Computed values

Calculations on the etch step CF3I(g) → CF3 (on 1 Ge) + I (on 1 Ge) (CF3I breaking its C-I bond) on bare Ge(111), with adatoms and rest atoms (2×2) (1.66 nm² supercell) with RPBE//r2SCAN+rVV10 (remark: not checked against measurements) yield an adsorption energy of the pre-reaction complex (negative if exothermic) of -0.06 eV and a ΔE (separated reactants → product) of -1.31 eV.
Calculations on the reaction O-SiH2Me* + O3 → O-SiHMe(OOOH)* (oxidant's insertion; following O-H* + SiH3Me → O-SiH2Me* + H2; the grafted Si is bonded to one O of the surface) on α-cristobalite SiO2(101) with 4.9 single silanols per nm² (1.63 nm² cell) with rev-vdW-DF2//r2SCAN+rVV10 (remark: not checked against measurements) yield a precursor-state adsorption energy before reaction (negative = bound) of -0.30 eV, a reaction energy ΔE, separated reactants → product of -3.30 eV and a reaction energy for the lowest-energy site found, from separated reactants to product of -3.66 eV.
Calculations on the etch step CCl4(g) → CCl3 (near the surface, with no covalent bond to it) + Cl (on 2 In), where the CCl3 is held as a cation (CCl4 breaking its C-Cl bond) on clean (111) face of In2O3 in the bixbyite structure (1.78 nm² supercell) with rev-vdW-DF2//r2SCAN+rVV10 (remark: not checked against measurements) yield an adsorption energy of the pre-reaction complex (negative if exothermic) of -0.72 eV and a ΔE (separated reactants → product) of -0.34 eV.
With ωB97M-V//r2SCAN+rVV10, we obtain for the ligand transfer F* + Hacac → acac* + HF, which hands acac to a top Al atom (originally bonded to 5 F) on α-AlF3(11-20) (1.39 nm² cell) (remark: not checked against measurements) an adsorption energy of the unreacted molecule (negative = exothermic) of -2.45 eV, a ΔE from separated reactants to adsorbed products, prior to desorption of -2.45 eV and an overall reaction energy for the lowest-energy surface structure found, separated reactants to separated products of -1.58 eV.
With HSE06-D3(BJ)//r2SCAN+rVV10, we obtain for the etch step H2O2(g) → H2O (near the surface, with no covalent bond to it) + O (on the site's neighbour Si and a further Si), with the surface's Si-Si parted (the first reaction of H2O2 near the Si-Si back bond of (*Si)2(*SiH)SiH; biaxially strained by -2%) on silicon (100) surface in the 2×1 reconstruction with one hydrogen atom at each end of every dimer (1.14 nm² supercell) (remark: not checked against measurements) an adsorption energy of the pre-reaction complex (negative if exothermic) of -0.24 eV.
With HSE06-D3(BJ)//r2SCAN+rVV10 with a ωB97M-V cluster correction, we obtain for the etch step (*Si)2(*SiCl)GeCl + HCl(g) → (*Si)(*SiCl)GeCl2 + *SiH (HCl breaking the Ge-Si back bond) on (100) surface of Si0.5Ge0.5 in the 2×1 reconstruction with one Cl at each end of every dimer (attack on the 2.41 Å bond of the Ge with pre-reaction bonds to Cl (2.16 Å) and Si (2.40, 2.41, 2.46 Å), in a cell of 1.22 nm²) (remark: not checked against measurements; one random arrangement of the alloy) an adsorption energy of the pre-reaction complex (negative if exothermic) of -0.15 eV and a ΔE (separated reactants → product) of 0.30 eV.
Calculations on the etch step *ZrCl3 + *O + HCl(g) → *ZrCl3-Cl + *O-H (HCl splitting its H-Cl bond; once the site has reacted with 3 HCl) on adsorbate-free monoclinic ZrO2(001) (1.07 nm² supercell) with r2SCAN+rVV10 (remark: not checked against measurements; the surface is metastable, as it has a lower form) yield an adsorption energy of the pre-reaction complex (negative if exothermic) of -0.42 eV.
Calculations on the ligand transfer O* + TaF5 → O-TaF4* + F*, which hands F to a top Hf atom (originally bonded to 6 O) on clean (-111) facet of m-HfO2 (surface unit cell of 1.31 nm²) with r2SCAN+rVV10 (remark: not checked against measurements) yield an adsorption energy of the unreacted molecule (negative = exothermic) of -3.58 eV and a ΔE_rxn (separated reactants → product) of -3.45 eV.
With rev-vdW-DF2//r2SCAN+rVV10, we obtain for the ligand transfer F* + SOCl2 → Cl* + SOFCl, which hands Cl to a top Si atom (originally bonded to 3 N and 1 F) on β-Si3N4(0001) with F and NH coverages of 6.0 and 6.0 nm⁻², respectively (surface unit cell of 1.50 nm²) (remark: not checked against measurements) an adsorption energy of the unreacted molecule (negative = exothermic) of -0.38 eV, an overall reaction energy, separated reactants to separated products of 0.60 eV, a ΔE from separated reactants to adsorbed products, prior to desorption of 0.38 eV and a desorption energy of the volatile product of 0.22 eV.
Calculations on the reaction Ga(C2H5)3(g) → Ga(C2H5)2* + C2H5* (dissociative adsorption; Ga(C2H5)2 goes to the N atom and C2H5 to the Al atom) at two bonded surface atoms (bare Al and bare N) on clean (11-20)-oriented AlN surface (1.07 nm² surface cell) with rev-vdW-DF2//r2SCAN+rVV10 (remark: not checked against measurements) yield an energy of adsorption of the unreacted species (exothermic taken as negative) of -2.40 eV and a product energy relative to the isolated reactants of -2.04 eV.
Calculations on the etch step HCl(g) → Cl (on 1 Al) + H (on 1 O), with the surface's O-Al and O-Al parted (HCl splitting its H-Cl bond, starting over Al and O) on amorphous Al2O3 with 7.2 F per nm² (1.11 nm² cell) with rev-vdW-DF2//r2SCAN+rVV10 (remark: not checked against measurements; one patch of a glass that a learned potential made; the surface is metastable, as it has a lower form) yield an adsorption energy of the pre-reaction complex (negative if exothermic) of -0.64 eV.
Calculations on the etch step (*C)3Si• + HCl(g) → (*C)3SiCl + H(g) (the dangling bond taking Cl from HCl) on 4H-SiC(0001), with one H on each top Si atom (0.98 nm² cell) with RPBE//r2SCAN+rVV10 (remark: not checked against measurements; on the hexagonally stacked one of this polytype's two terraces) yield an adsorption energy of the pre-reaction complex (negative if exothermic) of 0.04 eV, an overall reaction energy (isolated reactants to isolated products) of 0.22 eV, a reaction energy before product desorption (relative to isolated reactants) of 0.23 eV and a desorption energy E_des of the volatile product of -0.01 eV.
Calculations on the reaction SiH3Cl(g) → SiH3* + Cl* (dissociative adsorption; SiH3 goes to the Ge atom and Cl to the Sn atom) at the two atoms of one dimer (bare Ge and bare Sn) on otherwise H-covered Ge(001)-2×1 (2.56 nm² cell) with rev-vdW-DF2//r2SCAN+rVV10 (remark: not checked against measurements) yield a precursor-state adsorption energy before reaction (negative = bound) of -0.43 eV and a reaction energy ΔE, separated reactants → product of -1.11 eV.
With HSE06-D3(BJ)//r2SCAN+rVV10, we obtain for the reaction AlCH3(g) + NH2* → NH(AlH(CH3))* (insertion in a surface bond) at a surface In atom on InN(0001) with co-adsorbed H on surrounding sites (three-quarters of the surface atoms H-terminated, an adjacent In among them, A = 1.30 nm² per cell) (remark: not checked against measurements; its electronic state is in doubt; the path was followed in a higher electronic state; the surface has already gained unpaired spins; the surface rearranged as it relaxed) a precursor-state adsorption energy before reaction (negative = bound) of -3.73 eV.